Computed values

## Na2CrCl4 in Ibam
r²SCAN+U results
magnetic moment: 0.00 μB/atom

## H4 Mg1 Na2 in #64
r²SCAN results
magnetic moment: 0.00 μB/atom

## Mn1 O2 Pd1 in #12
r²SCAN results
magnetic moment: 0.00 μB/atom

## AgCoF5 in P4/m
r²SCAN+U results
magnetic moment: 0.00 μB/atom

## Na5 S4 Tl1 in #122
r²SCAN results
magnetic moment: 0.00 μB/atom

## rhombohedral BiAlO₃
HSE06+D3 results
magnetic moment: 0.00 μB/atom

## Fe2 Mn4 Si3 in #38
r²SCAN results
magnetic moment: 1.80 μB/atom

## Co1 La3 Sb4 Te2 in #129
r²SCAN results
remark: the magnetic order is undecided
magnetic moment: 0.13 μB/atom

## Sc1 Te2 Ti1 in #164
GGA-PBEsol results
magnetic moment: 0.00 μB/atom

## Cr1 Mn3 S4 in #23
r²SCAN+rVV10 results
magnetic moment: 0.00 μB/atom

## Ga2 Na1 P1 Te2 in #38
HSEsol results
magnetic moment: 0.00 μB/atom

## beta-lithium nitride
r²SCAN+rVV10 results
magnetic moment: 0.00 μB/atom